Calculated properties

bare Ru(0001) versus α-cristobalite SiO2(101) with 4.9 NH2 per nm², initial uptake of tricarbonyl(trimethylenemethane)ruthenium with no inhibitor, precursor at 10 Pa by transition-state theory on optB88-vdW//r²SCAN+rVV10 (no better than guessing on published processes) (remark: r2SCAN+rVV10 missed its lab check on sticking probabilities; first steps on ideal surfaces, not a film's selectivity; the limits are for a further step that takes 1 s or no time; the slab has a lower form; this approach missed its lab check on selectivity; uptake on Ru(0001) may be too high; uptake on aminated cristobalite may be too low) -> lower limit of log10 of the uptake rate on Ru(0001) over that on aminated cristobalite (150 °C) 9.7, lower limit of log10 of the uptake rate on Ru(0001) over that on aminated cristobalite (250 °C) 8.8, lower limit of log10 of the uptake rate on Ru(0001) over that on aminated cristobalite (350 °C) 8.1, upper limit of log10 of the uptake rate on Ru(0001) over that on aminated cristobalite (150 °C) 13.4, upper limit of log10 of the uptake rate on Ru(0001) over that on aminated cristobalite (250 °C) 12.4, upper limit of log10 of the uptake rate on Ru(0001) over that on aminated cristobalite (350 °C) 11.1